Task: estimate the ωB97M-V//r2SCAN+rVV10 with a CCSD(T) cluster correction result for the etch step (*O)3Si(OH) + HF(g) + HF(g) → (*O)2SiF(OH) + *OH + HF(g) (HF breaking the Si-O back bond, with a second HF as the proton's relay) on amorphous SiO2 with 4.1 OH per nm² (at a site where one Si atom starts bonded to O at 1.60, O at 1.63, O at 1.64, O at 1.64 Å, 1.45 nm² cell) (remark: not checked against measurements; one patch of a glass that a learned potential made; one site of one small amorphous model; the surface is metastable, as it has a lower form).
Answer: co-adsorption energy of both molecules before reaction (negative if bound) -0.87 eV, energy of reaction between the separated reactants and the separated products -0.97 eV and energy of the adsorbed products relative to the separated reactants, before desorption -1.19 eV